Formula & Symmetry & Method & Volumetric mass density [g/cm3] & Energy above the convex hull of competing phases [meV per atom] & Cohesive energy [eV per atom] \\
\hline
ZnInAsSe & R3m & r²SCAN+rVV10 & 5.44 & 49 & 3.07 \\